Simulation summary

At the LAK level, ordered Mg0.5Zn0.5S in No. 115 (remark: doubtful: it includes the strain energy of another functional's geometry) shows an energy relative to the R3m structure of -1.02 meV/atom.
At the BLYP level, wurtzite magnesium telluride in No. 186 (remark: doubtful: it includes the strain energy of another functional's geometry) shows an energy relative to the R3m structure of 0.41 meV/atom.
At the GFN1-xTB (tight binding) level, GaAlP2 in I-42d shows an energy relative to the R3m structure of -7.16 meV/atom.
According to DFT-PBEsol, Mg2STe in I-42d has an energy relative to the R3m structure of -39.08 meV/atom.
At the DFT-PBEsol level, GeC (germanium carbide) in No. 136 shows an energy relative to the R3m structure of 102.2 meV/atom.
At the RPA@r2SCAN level, ZnHOF in No. 160 (input geometry with Cm symmetry) shows an energy relative to the R3m structure of -1.52 meV/atom.
According to optB88-vdW, cubic germanium telluride in No. 225 (remark: doubtful: it includes the strain energy of another functional's geometry) has an energy relative to the R3m structure of 17.91 meV/atom.
According to rev-vdW-DF2, AlTe (aluminum monotelluride) in No. 166 (starting from the R-3m structure) has an energy relative to the R3m structure of 2.14 meV/atom.
At the HSE12s level, V2GaC in R-3m (remark: doubtful: it includes the strain energy of another functional's geometry) shows an energy relative to the R3m structure of 76.74 meV/atom.
At the DFT-PBEsol level, CuAu-ordered GaAlN2 in P-4m2 shows an energy relative to the R3m structure of -2.82 meV/atom.
At the r2SCAN+D3(BJ) level, Te2Se in Cmcm (remark: doubtful) shows an energy relative to the R3m structure of 39.05 meV/atom.
According to DFT-r2SCAN, post-aragonite strontium carbonate has an energy relative to the R3m structure of 54.08 meV/atom.
At the DFT-HSE06 level, ZnPtSr2 in No. 123 (remark: doubtful: it includes the strain energy of another functional's geometry) shows an energy relative to the R3m structure of 173.3 meV/atom.
According to DFT (LDA), 2H-tungsten ditelluride (remark: doubtful: it includes the strain energy of another functional's geometry) has an energy relative to the R3m structure of -6.33 meV/atom.
According to HISS, Nb2GaC (niobium gallium carbide) in No. 166 (remark: doubtful: it includes the strain energy of another functional's geometry) has an energy relative to the R3m structure of 97.50 meV/atom.
At the DFT-PBEsol level, chalcopyrite GaAlAs2 in I-42d shows an energy relative to the R3m structure of 0.29 meV/atom.